At the DFT (PBEsol) level, the triclinic Ag1 O6 V2 (100) surface in P-1, triclinic (6.9 Å thick) shows an E$_{vac}$ − E$_F$ of 6.6 eV.
According to DFT (PBEsol), a neutral Bi-on-Sr antisite in LiSrBi in Pnma (24-atom cell, from the pure elements) has a formation enthalpy of 2.5 eV.
At the DFT-LDA level, monoclinic Au2 Ba1 Mg1 Zn1 in C2, monoclinic shows a density of states within about 0.4 eV of the Fermi energy of 0.450 states/eV per atom.
At the rVV10 level, a neutral Mo vacancy (next to 4 S and 2 Te) in Mo3ReS7Te in Pm (24-atom cell) shows a density of states within about 0.4 eV of the Fermi energy of 0.563 states/eV per atom, a net spin magnetization integrated over the cell of 0.000 Bohr magnetons and a highest spin moment of any atom of 0.000 Bohr magnetons.
At the HSEsol level, the (010) surface of NaAlSe2 in C2/c (4.4 Å film) shows a theoretical electronic band gap of 3.9 eV.
At the HSE06 hybrid DFT level, rhombohedral Ag3 Ba4 Li1 Pd4 Zn4 in R3m, rhombohedral shows an average volume per atom of 25 Å^3/atom.
At the DD-RSH-CAM level, F substituting for O (6-fold site) in tetragonal SrTiO3 in I4/mcm (4.17% F) shows a theoretical occupied-unoccupied gap of 0.000 eV.
According to BLYP, full-Heusler MnCo$_2$Ge has a density of states within about 0.4 eV of the Fermi energy of 0.388 states/eV per atom, a spin polarisation near the Fermi level of 64.63 % and a highest spin moment of any atom of 3.004 Bohr magnetons. Experiment gives it an ordered moment of 3.6 μB (L21, for Mn).
At the optB86b-vdW level, As$_\text{P}$ in rhombohedral P1 Rh4 Si1 in R-3m, rhombohedral (1/4 substitution) (remark: doubtful: it includes the strain energy of another functional's geometry) shows a ΔE$_{sub}$ of 1.1 eV.
At the DFT (PBEsol) level, orthorhombic Co5 Ni1 Pt6 in Immm, orthorhombic shows a frequency of the lowest Γ-point optical mode (negative values denote imaginary frequencies) of 96.97 cm^-1.
According to r2SCAN meta-GGA, the (11-20) surface of CdZn2Se2Te in P3m1 (6.3 Å film) has a VBM depth below vacuum of 5.8 eV.
At the r2SCAN meta-GGA level, the orthorhombic ordered TaNiGe$_{0.5}$Si$_{0.5}$ (110) surface in Pmc2$_1$, orthorhombic (9.8 Å thick) shows a density of states within about 0.2 eV of the Fermi energy of 0.781 states/eV per atom.